Compound & Theory & Remark & Result \\
\hline
reaction Rh(CH2CHCHCH2)(Cp)* → Rh(cyclo[CCHCHCHCH])(CH2CHCHCH2)* + H* on Rh(111) & harmonic transition-state theory on RPBE//rev-vdW-DF2 & - & lg(k_fwd/s⁻¹) at 200 °C 6.4; lg(k_fwd/s⁻¹) at 300 °C 7.4; lg(k_fwd/s⁻¹) at 400 °C 8.2; log10 kb (s⁻¹ per site, unit coverages) at 300 °C 1.9; log₁₀ of the surface reaction probability per collision from the gas phase at 300 °C -5.2 \\
step in which adsorbed MoO2(CH3)Br and adsorbed H react to give adsorbed MoO2Br and adsorbed CH4 on Mo(111) & harmonic transition-state theory on r²SCAN+rVV10//rev-vdW-DF2 & the same calculation in rev-vdW-DF2 missed its lab check on barriers & 200 °C forward rate constant per site at unit coverages, log10(k/s⁻¹) 2.5; 300 °C forward rate constant per site at unit coverages, log10(k/s⁻¹) 4.5; 400 °C forward rate constant per site at unit coverages, log10(k/s⁻¹) 5.9; log10 kb (s⁻¹ per site, unit coverages) at 300 °C 4.4 \\
step in which adsorbed Ir(CH2CHCH2)2 and adsorbed O react to give adsorbed Ir(CH2CHCH2) and adsorbed CH2CH(CH2)O on Ir(211) & harmonic transition-state theory on RPBE//rev-vdW-DF2 & only an estimate, as no saddle converged & 200 °C forward rate constant per site at unit coverages, log10(k/s⁻¹) -12.5; 300 °C forward rate constant per site at unit coverages, log10(k/s⁻¹) -7.8; 400 °C forward rate constant per site at unit coverages, log10(k/s⁻¹) -4.6; log10 kb (s⁻¹ per site, unit coverages) at 300 °C -1.4 \\
breakdown of CCHC(C)CHCCHC already adsorbed on ruthenium (10-11) into CHCCHC(C)CHC* and adsorbed C & harmonic transition-state theory on r²SCAN+rVV10//rev-vdW-DF2 & the same calculation in rev-vdW-DF2 missed its lab check on barriers & lg(k_fwd/s⁻¹) at 200 °C 1.2; lg(k_fwd/s⁻¹) at 300 °C 3.3; lg(k_fwd/s⁻¹) at 400 °C 4.8; log10 kb (s⁻¹ per site, unit coverages) at 300 °C -0.8 \\
bromine transfer from adsorbed SiBrCH3 to the Si-terminated (10-11) surface of hexagonal MoSi2 to form adsorbed SiCH3 & harmonic transition-state theory on optB88-vdW//rev-vdW-DF2 & the same calculation in rev-vdW-DF2 missed its lab check on barriers; the surface itself rearranges; no saddle, as the path falls straight to the products & lg(k_fwd/s⁻¹) at 200 °C 11.6; lg(k_fwd/s⁻¹) at 300 °C 11.7; lg(k_fwd/s⁻¹) at 400 °C 11.8; log10 kb (s⁻¹ per site, unit coverages) at 300 °C 7.7 \\
reaction TiF4* + SiI3* → TiF3* + SiFI3* on Si-terminated C49-TiSi2(021) (axes a < c < b) & harmonic transition-state theory on r²SCAN+rVV10//rev-vdW-DF2 & the same calculation in rev-vdW-DF2 missed its lab check on barriers; the surface itself rearranges; an adsorbate has partly split; further bonds break past the saddle & 200 °C forward rate constant per site at unit coverages, log10(k/s⁻¹) 9.4; 300 °C forward rate constant per site at unit coverages, log10(k/s⁻¹) 9.8; 400 °C forward rate constant per site at unit coverages, log10(k/s⁻¹) 10.2 \\
surface reaction TiI4* → TiI3* + I* on the Al-terminated γ-TiAl(110) surface & harmonic transition-state theory on optB88-vdW//rev-vdW-DF2 & the same calculation in rev-vdW-DF2 missed its lab check on barriers; an adsorbed state has a lower form, perhaps behind a barrier; DFT didn't follow the whole path & lg(k_fwd/s⁻¹) at 200 °C 10.1; lg(k_fwd/s⁻¹) at 300 °C 10.5; lg(k_fwd/s⁻¹) at 400 °C 10.7 \\
reaction AlCpCl2* → AlCpCl* + Cl* on Al/Ir-terminated IrAl(110) & harmonic transition-state theory on RPBE//rev-vdW-DF2 & the saddle has no imaginary mode on a rigid slab & lg(k_fwd/s⁻¹) at 200 °C 7.8; lg(k_fwd/s⁻¹) at 300 °C 8.6; lg(k_fwd/s⁻¹) at 400 °C 9.2; log10 kb (s⁻¹ per site, unit coverages) at 300 °C 8.0; log₁₀ of the surface reaction probability per collision from the gas phase at 300 °C -0.1 \\